RPBE on r²SCAN geometries gives an Ru atom dissolved interstitially in amorphous Ta75Si25 (relaxed from the largest voids, mean over sites) (remark: not checked against measurements; a learned potential made the glass) a solution energy (against bulk Ru) of 0.27 eV.

optB86b-vdW on r²SCAN geometries gives Co replacing N in vanadium nitride (P-6m2) (rich limits set by the pure elements or spontaneous vacancies, ignoring other compounds) (remark: not checked against measurements) a solution energy (V-rich, Co from bulk Co) of 4.71 eV and a solution energy (N-rich, Co from bulk Co) of 7.45 eV.

r²SCAN on r²SCAN+rVV10 geometries gives one HCl molecule in porous organosilicate glass (SiCOH) with two methyl groups to three Si (modelled as Si27C18O45H54) (at one cell's lowest site, centred 2.74 Å from the nearest atom of the undisturbed glass, closest contact H to O 1.79 Å) (remark: not checked against measurements; the glass is a bond-switching model) a solution energy (from the free gas, negative if bound) of -0.27 eV.

PBEsol on r²SCAN geometries predicts that Cu on B's site in ZrB2 (P6/mmm) (remark: not checked against measurements; may not be converged with the cell's size) has a solution energy (against bulk Cu and bulk B) of 2.51 eV.